DFT results

* (110) B2 PtAl surface in Pm-3m, cubic, 4.3 Å thick: r2SCAN density of states within about 0.2 eV of the Fermi level 0.549 states/eV per atom
* (11-20) AgInSn surface in R3m, rhombohedral, 6.7 Å thick: HSE06 (remark: doubtful) density of states within about 0.2 eV of the Fermi level 0.209 states/eV per atom
* (11-20) Sc<sub>2</sub>TeSe surface in P-6m2, hexagonal, 5.8 Å thick: WC density of states within about 0.2 eV of the Fermi level 0.757 states/eV per atom
* YRhNiB2C in I-4m2, (100) surface, 3.6 Å film: r2SCAN density of states within about 0.2 eV of the Fermi level 0.470 states/eV per atom